## WO3 (Pbcn), +1% uniaxial strain along [100], other dimensions held
DFT-LDA results
calculated min. direct gap: 1.478 eV
measured: unstrained WO3 (P21/c): smallest direct gap = 3.5 eV (direct optical gap, photoelectrochemical)

## TiAg2Se3 (Imm2, #44)
r2SCAN meta-GGA results
remark: doubtful
harmonic mean of the directional hole effective masses: 0.695 m_0

## GaAg2Sr (R-3m, #166), under uniaxial strain of +1.6% in the [1-100] direction
HSE06 hybrid DFT results
remark: without LO-TO splitting
highest phonon wavenumber at q = 0 (without LO–TO splitting): 164 cm^-1

## ordered Sn0.125Ge0.75Si0.125 (P3m1, #156)
r2SCAN meta-GGA results
calculated VBM–CBM gap: 0.00 eV

## L1₂-ordered AgPt3, under uniaxial strain of -1% in the [110] direction
WC+SOC results
remark: doubtful
DOS near E_F (about ±0.2 eV): 0.985 states/eV per atom

## TeSe2 (C2, #5)
optPBE-vdW results
remark: doubtful: it relaxed to a cell whose proportions differ from the given one's by over 8%
calculated VBM–CBM gap: 0.52 eV

## Bi2InTeSe3Cl (Cm)
DFT (PBEsol) results
harmonic mean of the directional hole effective masses: 0.387 m_0
G_H: 14.00 GPa
E_VRH: 35.64 GPa
frequency of the highest optical mode at Γ in the computed cell: 195.3 cm^-1
Poisson's ratio (Voigt–Reuss–Hill average): 0.273
isotropic aggregate V_P: 2.520 km/s

## Ga3AlPBi2As (Pmm2, #25)
BEEF-vdW results
E_f: -0.11 eV/atom

## CsTlK2I4 (P2/m)
MS-PBEl results
remark: doubtful
harmonic mean of the directional hole effective masses: 3.076 m_0

## B2NP (Pmc2_1, #26), (100)-plane biaxial strain: -2.4%
PET-OMAD-S (machine-learned potential) results
V/N: 8.2 A^3/atom

## PtTiZrS6 (P3m1, #156)
MGGAC results
harmonic mean of the directional hole effective masses: 1.181 m_0

## InSbO3 (R3m, #160)
SevenNet-0 (machine-learned potential) results
E_f: -1.42 eV/atom